DFT results

With harmonic transition-state theory on optB88-vdW//rev-vdW-DF2, we obtain for the reaction AlH(CH3)2* → Al(CH3)2* + H* on Al-terminated θ-CuAl2(001) precovered with 2.2 Me-amd per nm² (1.83 nm² cell, Me-amd: N,N'-dimethylacetamidinate) (remark: the same calculation in rev-vdW-DF2 missed its lab check on clean surfaces' barriers; the layer has a lower arrangement that the search missed) a 200 °C forward rate constant, log10(k/s⁻¹) of 7.1, a 300 °C forward rate constant, log10(k/s⁻¹) of 8.1, a 400 °C forward rate constant, log10(k/s⁻¹) of 8.8, a 300 °C reverse rate constant per site at unit coverages, log10(k/s⁻¹) of 10.6 and a log10(sr) at 300 °C, with sr the reactive sticking coefficient without blocking by the layer of 0.0.

Calculations on RhCl(CO)* → RhCl* + CO* on the (110) face of RhAl, Al/Rh-terminated, with 4.0 Cl nm⁻² preadsorbed (A = 1.01 nm²) with harmonic transition-state theory on optB88-vdW//rev-vdW-DF2 (remark: the same calculation in rev-vdW-DF2 missed its lab check on clean surfaces' barriers; the layer rearranges into a higher form than its reference, and a lower one may exist; the barrier may be too high, as the path starts above the reactants' lowest state) yield a 200 °C forward rate constant, log10(k/s⁻¹) of 1.6, a 300 °C forward rate constant, log10(k/s⁻¹) of 3.6 and a 400 °C forward rate constant, log10(k/s⁻¹) of 5.0.

With harmonic transition-state theory on r²SCAN+rVV10//rev-vdW-DF2, we obtain for the reaction SiH2I2* → SiHI2* + H* on Ni/Si-terminated NiSi(111) precovered with 0.6 iPr-dad per nm² (1.54 nm² cell, iPr-dad: 1,4-diisopropyl-1,4-diazabutadiene) (remark: the same calculation in rev-vdW-DF2 missed its lab check on clean surfaces' barriers; an adsorbed state may be short-lived; a lower path, on which other bonds change too, may exist; further bonds break past the saddle) a 200 °C forward rate constant, log10(k/s⁻¹) of -0.7, a 300 °C forward rate constant, log10(k/s⁻¹) of 1.7 and a 400 °C forward rate constant, log10(k/s⁻¹) of 3.4.

With harmonic transition-state theory on rev-vdW-DF2, we obtain for the step MoBr₄* + Si* → MoBr₃* + SiBr* on Si-terminated tetragonal MoSi₂(112) at a pre-existing Si coverage of 16.9 per nm² (A = 1.24 nm²) (remark: this method missed its lab check on clean surfaces' barriers; the surface itself rearranges; the layer rearranges into a lower form than its reference; an adsorbed state may be short-lived; the layer has a lower arrangement that the search missed; may be too fast, as any rise to the separated fragments isn't counted) a lg(kf/s⁻¹) at 200 °C, site-normalised, unit coverages of 8.3, a lg(kf/s⁻¹) at 300 °C, site-normalised, unit coverages of 9.1 and a lg(kf/s⁻¹) at 400 °C, site-normalised, unit coverages of 9.6.